Calculated properties

formula & space group & case & method & calculated E$_g$ [eV] \\
\hline
Cd$_2$CsNa$_2$O$_4$Rb & C2, monoclinic & under biaxial strain of +2.4% in the (001) plane & hybrid DFT (HSE06) & 2.59 \\
GeO$_5$Y$_2$ & C2/c, monoclinic & - & hybrid DFT (HSE06) & 5.84 \\
AlGa$_4$NP$_4$ & R3m, rhombohedral & under biaxial strain of -4.5% in the (0001) plane & HISS & 1.06 \\
Ca$_8$H$_8$SeTe$_3$ & C2/m, monoclinic & - & hybrid DFT (HSE06) & 2.01 \\